{"formula": "CoSi", "sg": "Pnma", "xc": "GFN1-xTB (tight binding)", "remark": "doubtful: it relaxed to a cell whose proportions differ from the given one's by over 8%", "atomic volume [Å³ per atom]": 12.6}
{"formula": "Ag4Cu3AuSb4", "sg": "I-42m", "xc": "DFT (PBEsol)", "atomic volume [Å³ per atom]": 18.8}